{"formula": "Mg3Zn4O7", "sg": "Cm", "case": "Cm order with 52% unlike pairs", "xc": "LAK", "remark": "doubtful: it includes the strain energy of another functional's geometry", "total energy minus that of the Cm configuration in which 48% of pairs are unlike [meV atom⁻¹]": -0.641}